DFT results

- Sr₂InSbO₆ (No. 12), oxygen-site fluorine (3-fold site), 1 in 18: HSE06 (remark: doubtful: it includes the strain energy of another functional's geometry) substitution energy 0.21 eV
- CaAl₂O₄ (No. 11), calcium-site rhodium, 1 in 4: HSE06 substitution energy 6.81 eV
- open-framework Si (Si24), substitutional tungsten (site 2 of 3), 1 in 36: r²SCAN substitution energy 3.69 eV
- ceria (CeO₂) (No. 225), cerium-site niobium, 1 in 8: SevenNet-0 (machine-learned potential) substitution energy 2.51 eV
- Mg₂AgInTe₄ (No. 121), indium-site silicon, 1 in 4: OFR2 substitution energy 1.94 eV
- RbCrC₂O₆ (No. 148), carbon-site silicon, 1 in 8: r²SCAN substitution energy -2.33 eV
- TiSi4C5 (Cm), Al substituting for Si (site 4 of 4), 1 in 12: MACE-MPA-0 (machine-learned potential) substitution energy 0.67 eV
- Sc₂SeS (No. 194), selenium-site bromine, 1 in 8: PET-MAD-S 1.6 (machine-learned potential) substitution energy 1.14 eV
- SrZrPdTe3 (P21/m), Sn substituting for Pd, 1 in 4: GAM (remark: doubtful: this method may have relaxed the cell to another structure than the given one) substitution energy 1.32 eV
- Y₆In₂C (No. 225), carbon-site silicon, 1 in 4: LDA (remark: doubtful: it includes the strain energy of another functional's geometry) substitution energy 1.71 eV
- HfTi₂Te₆, titanium-site bismuth in a sheet, 1 in 8: MS1 (remark: doubtful: it includes the strain energy of another functional's geometry) substitution energy 2.23 eV
- hexagonal YGaO₃ (No. 185), gallium-site niobium, 1 in 6: HSE06 substitution energy -0.05 eV
- ZnSbI (C2/c), In substituting for Zn, 1 in 10: MS-B86bl (remark: doubtful: it includes the strain energy of another functional's geometry) substitution energy 0.83 eV
- CaMg₈Y₃ (No. 156), yttrium-site lanthanum (next to 3 Ca, 12 Mg and 1 Y), 1 in 9: PET-OMat-S (machine-learned potential) substitution energy -0.09 eV
- Zr₂TaMoC₄ (No. 1), tantalum-site titanium, 1 in 4: PET-OMat-S (machine-learned potential) substitution energy -0.30 eV
- Pd5Ge (C2/m), Ag substituting for Pd (next to 2 Ge and 9 Pd), 1 in 30: r²SCAN substitution energy 0.45 eV
- La2Ni4AlP3 (P-4m2), Zn substituting for Al, 1 in 4: HSE06 substitution energy 0.55 eV
- B20 NiSi (No. 198), silicon-site aluminum, 1 in 16: r²SCAN substitution energy -1.10 eV
- BN (F-43m), Pb substituting for B, 1 in 27: rSCAN (remark: doubtful: it includes the strain energy of another functional's geometry) substitution energy 17.22 eV
- CrMnAs (No. 129), manganese-site titanium, 1 in 8: MACE-MPA-0 (machine-learned potential) substitution energy -0.86 eV
- Ti₃Ta₂C₄ (No. 12), tantalum-site lead, 1 in 6: PET-OMat-S (machine-learned potential) substitution energy 4.99 eV
- BaCo₂N₂ (No. 140), nitrogen-site carbon, 1 in 12: HSE06 substitution energy 0.89 eV
- Y5Si3 (P63/mcm), Ir substituting for Si, 1 in 12: PBEsol substitution energy 0.62 eV
- rocksalt InAs, indium-site zirconium, 1 in 16: r²SCAN (remark: doubtful) substitution energy -1.89 eV
- IrGe4 (P3121), Re substituting for Ge (site 2 of 3), 1 in 24: PBEsol substitution energy 2.37 eV
- Ba₄PtO₆ (No. 167), platinum-site rhodium, 1 in 4: LDA (remark: doubtful: it includes the strain energy of another functional's geometry) substitution energy -0.14 eV
- Hf₂TaS₄Te₂ (No. 156), tellurium-site selenium (next to 3 Ta), 1 in 8: HSE06+D3(BJ) substitution energy -0.65 eV
- β-Sr₂SiO₄ (No. 14), strontium-site rhodium (17-fold site), 1 in 8: PBEsol substitution energy 8.49 eV
- NiCuAl₂ (No. 225), aluminum-site zinc, 1 in 16: MACE-MPA-0 (machine-learned potential) substitution energy 0.38 eV
- W₄STe₇ (No. 1), tungsten-site molybdenum (site 1 of 4), 1 in 8: rVV10 (remark: doubtful: it relaxed to a cell whose proportions differ from the given one's by over 8%) substitution energy -0.56 eV
- YSc₄InN₆ (No. 156), scandium-site titanium (site 3 of 4), 1 in 12: PBEsol substitution energy 0.32 eV
- Hf₂ZrSnSe₈ (No. 156), selenium-site antimony (site 2 of 8), 1 in 24: HSE06+D3(BJ) (remark: doubtful: it includes the strain energy of another functional's geometry) substitution energy 2.73 eV